Computed values

According to RPBE//rev-vdW-DF2, the reaction Ru(C6H6)(tmm)(g) + 11/2 O2(g) → Ru(s) + C6H6(g) + 4 CO2(g) + 3 H2O(g) (tmm: trimethylenemethane) (remark: this method missed its lab check, putting depositions too far uphill) has an electronic reaction energy of -24.29 eV, a reaction free energy with each gas at 1 bar (200 °C) of -25.05 eV, a reaction free energy with each gas at 1 bar (300 °C) of -25.24 eV and a reaction free energy with each gas at 1 bar (400 °C) of -25.43 eV.
At the optB88-vdW//rev-vdW-DF2 level, the reaction Mo(N(CH3)2)4(g) + 2 BH3(g) → Mo(s) + 2 BH2N(CH3)2(g) + 2 CH2NH(g) + 2 CH4(g) (remark: this method missed its lab check, putting depositions too far uphill) shows an electronic reaction energy of -3.73 eV, a reaction free energy with each gas at 1 bar (200 °C) of -5.81 eV, a reaction free energy with each gas at 1 bar (300 °C) of -6.24 eV and a reaction free energy with each gas at 1 bar (400 °C) of -6.66 eV.
According to rev-vdW-DF2, the reaction RhCp(CO)2(g) + 5 (CH3)2NNH2(g) → Rh(s) + 5 CH3NCH2(g) + 5 HCN(g) + 2 CO(g) + 15/2 H2(g) (remark: this method missed its lab check, putting depositions too far uphill) has an electronic reaction energy of 9.98 eV, a reaction free energy with each gas at 1 bar (200 °C) of -1.75 eV, a reaction free energy with each gas at 1 bar (300 °C) of -3.70 eV and a reaction free energy with each gas at 1 bar (400 °C) of -5.68 eV.
According to rev-vdW-DF2, the reaction Ir(C2H4)2Cp(g) + 9 NH3(g) → Ir(s) + 9 HCN(g) + 31/2 H2(g) (remark: this method missed its lab check, putting depositions too far uphill) has an electronic reaction energy of 18.10 eV, a reaction free energy with each gas at 1 bar (200 °C) of 5.43 eV, a reaction free energy with each gas at 1 bar (300 °C) of 3.52 eV and a reaction free energy with each gas at 1 bar (400 °C) of 1.57 eV.